DFT results

compound, space group, case, method, remark, result, experiment
YGe2TaO6, Fm-3m, -, mBJ, -, calculated smallest direct gap 2.340 eV, -
V3TiO8, Pmmm, -, PW91, -, electronic DOS in a window of about ±0.4 eV centered on the Fermi energy 0.526 states/eV per atom; spin polarization near E_F 82.35 %; max. atomic spin moment m_s 1.049 Bohr magnetons, -
HgMn3Te4, P-3m1, -, r²SCAN+rVV10, doubtful: it includes the strain energy of another functional's geometry, formation enthalpy -0.3 eV atom⁻¹, -
2H-MoTe2, -, -2% [11-20] uniaxial strain, LDA, -, calculated band-gap energy 0.8 eV, "unstrained MoTe2 (2H, P63/mmc): band gap = 1.0 eV (bulk, indirect)"